Simulation summary

formula	system	method	remark	result
rock salt Al0.75Sc0.25N with Zr on 18.8% of the cation sites and compensating vacancies on 6.25% of the cation sites	stress-free, one quasi-random Al24Sc12Zr9N48 cell	HSE06 on r2SCAN+rVV10 geometries	the same calculation in r2SCAN+rVV10 missed its lab check	energy relative to the wurtzite phase 27.9 meV per formula unit
(In, Sb) co-doped rutile TiO$_2$ with 1 In and 1 Sb on Ti sites in 8 formula units	most stable configuration found, cell and ions fully relaxed, Cm symmetry	DD-PBE0 on r2SCAN+rVV10 geometries	not checked against measurements	computed band-gap energy 3.35 eV
dried amorphous SiO2, with strained, exposed Si and 1.4 free OH per nm²	C atom (bonded to H, O and 2 C) of intact adsorbed iPrOH, coverage 0.69 per nm²	HSE06 ΔSCF on r2SCAN+rVV10 geometries	its lab check passed, but had no case like this; one small patch, and a learned potential made the glass; the surface is metastable, as it has a lower form; at best metastable, as a reacted form is lower	C 1s core-level binding energy (CLBE, from the surface's pre-adsorption vacuum level, aligned to one measured peak) 293.75 eV
gas-phase dissociative ionization e⁻ + Mo(NtBu)F → MoF⁺ + NtBu + 2 e⁻	-	B2GP-PLYP-D3(BJ)//ωB97X-D3(BJ)	not checked against measurements	thermochemical onset at 0 K 13.03 eV